Computed values

With optB88-vdW//rev-vdW-DF2, we obtain for the reaction Ni(iPr-dad)2* → Ni(CH3CH(CH3)NCHCHNC(CH3)CH3)(iPr-dad)* + H* on Al/Ni-terminated NiAl(110) precovered with 12.2 Al per nm² (1.64 nm² cell, iPr-dad: 1,4-diisopropyl-1,4-diazabutadiene) (remark: the same calculation in rev-vdW-DF2 missed its lab check on clean surfaces' barriers; it binds differently on the clean surface) a coverage-induced shift of the transition-state energy from its clean-surface value, both relative to the gas phase of 0.01 eV.